Computed values

| Formula | Space group | System | Theory | Remark | Result |
|---|---|---|---|---|---|
| ordered Mg$_{0.5}$Zn$_{0.5}$O | No. 123 | (110)-oriented surface, 6.4 Å film | DFT-PBEsol | - | VBM depth below vacuum 4.5 eV |
| InAlP2 | P-4m2 | Sn substituting for In, 1 in 8 | DFT-PBE | - | unit-cell edge length a 4.038 Å; lattice constant c 5.775 Å; average distance from the impurity site to the 4 nearest atoms 2.596 Å; volume change per atom 0.428 % |
| vacancy-ordered double perovskite Cs$_2$SnI$_6$ | - | - | PBE0@PBE | - | calculated largest energy gap near the Fermi level 2.482 eV; calculated HOMO-LUMO energy gap ΔE$_{HL}$ 1.696 eV |
| GaAlNP | No. 25 | neutral aluminum vacancy defect (VAl), 32-atom cell | DFT-PBEsol | - | maximum atomic displacement in the host lattice 0.636 Å |
| SiC | No. 187 | two-dimensional crystal, 1 layer | r²SCAN+rVV10 | - | ⟨d$_{NN}$⟩ 1.776 Å; thickness t measured between outermost atomic centres 0.000 Å; unit-cell edge length a 3.076 Å |
| PtAl$_2$ | No. 139 | palladium incorporated on the platinum sublattice (PdPt), under +1% of biaxial strain in the (001) plane, 1 in 8 | DFT-PBEsol | - | unit-cell edge length a 4.211 Å; lattice constant c 5.822 Å; average distance from the impurity site to the 8 nearest atoms 2.564 Å; volume change per atom -0.033 % |
| S phase (MgCuAl$_2$) | - | (010)-oriented surface, 9.2 Å film | PBE+D3 | doubtful: the cell isn't fully relaxed | work function 3.6 eV |
| Cd$_2$Hg$_2$TeSe$_3$ | No. 156 | - | DFT-PBEsol | - | mass density 6.841 g/cm^3; ⟨d$_{NN}$⟩ 2.671 Å; unit-cell edge length a 8.791 Å; lattice constant c 7.186 Å; average distance d$_{avg}$ from Te to the 4 nearest atoms 2.796 Å; average distance d$_{avg}$ from Se to the 4 nearest atoms 2.660 Å |
| K2HgAs | P63/mmc | (10-10) surface, 9.0 Å film | DFT-PBEsol | - | E$_{vac}$ − E$_{CBM}$ 2.2 eV |
| CsAg$_2$I$_3$ | No. 63 | - | DFT-PBEsol | - | hole effective mass (harmonic mean over directions) 0.743 mₑ; Hill shear modulus 5.36 GPa; aggregate Young's modulus Y (VRH) 13.90 GPa; Poisson's ratio (Voigt–Reuss–Hill average) 0.296; polycrystalline longitudinal elastic wave velocity v$_l$ 1.882 km/s; S-wave velocity of the polycrystalline material 1.012 km/s |
| Fe$_3$Ir$_4$In | No. 47 | - | DFT-PBE | - | net spin moment 1.5 Bohr magnetons per atom |
| half-Heusler ScPtSb | - | neutral platinum-on-scandium antisite defect (PtSc), 24-atom cell | DFT-PBE | - | mean outward displacement of first-shell atoms from the defect site 0.048 Å; maximum atomic displacement in the host lattice 0.048 Å |
| CoCu | P-6m2 | (11-20) surface, 5.0 Å film | DFT-PBE | - | DOS near E$_F$ (about ±0.2 eV) 1.048 states/eV per atom; spin polarization around the Fermi energy -67.70 %; highest spin magnetic moment among all atomic sites 1.877 μB |
| Ni3In2Bi2 | C2/m | (001) surface, 10.5 Å film | DFT-PBE | - | ⟨d$_{NN}$⟩ 2.615 Å; film thickness measured between the outermost atomic centers 8.220 Å; shortest nearest-neighbor distance 2.590 Å |
| BN | - | neutral B vacancy in a sheet, 32-atom cell, N-rich | DFT (LDA) | doubtful: it includes the strain energy of another functional's geometry | ΔE$_f$ 7.4 eV |
| HfWN$_2$ | No. 187 | oxygen incorporated on the nitrogen sublattice (ON), 25% O | DFT-PBE | doubtful | average distance from the impurity site to the 6 nearest atoms 2.410 Å; volume change per atom 2.858 % |